First-principles data

| crystal | symmetry | system | theory | remark | result |
|---|---|---|---|---|---|
| SrRhBi | P21/m | (010) surface, 11.3 Å film | TM | doubtful: it includes the strain energy of another functional's geometry | surface formation energy 1.0 J m-2 |
| TaC | I4/mmm | neutral Ta vacancy, under -1.6% of biaxial strain in the (001) plane, 32-atom cell | DFT-PBEsol | - | average DOS within approximately ±0.4 eV of the Fermi level 0.308 states/eV per atom |
| In3AlAs2Sb2 | P3m1 | (11-20) surface, 10.9 Å film | DFT (LDA) | - | VBM depth below vacuum 5.0 eV |
| CoCu7Pd | Imm2 | - | MACE-MPA-0 (machine-learned potential) | - | bulk modulus B 141 GPa |